Simulation summary

Compound  Space group  Theory  Refractive index extrapolated to infinite wavelength  High-frequency dielectric constant ε_∞  Refractive index n (λ = 589 nm)  Long-wavelength refractive-index anisotropy  Birefringence value (Δn) at λ = 589 nm  Absorption threshold for vertical transitions at α = 1 μm⁻¹ [eV]
Rb2Gd2TeS3  P3m1  r2SCAN+rVV10 shifted to the HSE06 gap  2.32  5.38  2.56  0.133  0.288  2.44